Calculated properties

Calculations on RbYF4 [No. 166] (with the lattice vectors of KYF4) with HSE06@PBE yield a calculated band gap of 9.49 eV. With PBE+D3(BJ), we obtain for 2H-SnS2 [P-3m1] (+1% uniaxial strain along [1-100]) a calculated band gap of 1.17 eV. Measurements on SnS2 (P-3m1) find a band gap of 2.1 eV (n-type).